Computed values

Within SevenNet-0 (machine-learned potential), AuCuSn8 (C222) (-1% uniaxial strain along [010]) is found to have an average volume per atom of 25.4 Å3/atom.